Computed values

With DFT (PBEsol), we obtain for a single Y adatom on Pd(111) a nearest-neighbor Pd distance at the lowest-energy site of 2.53 Å, a height h at the preferred adsorption site, above the top atom of the clean surface of 1.91 Å, a Bader charge at the most stable site of 1.47 e, an adatom local spin magnetic moment, magnitude, by Hirshfeld analysis at the energetically most favourable site of 0.00 Bohr magnetons and a ΔE_hcp-fcc of -0.087 eV.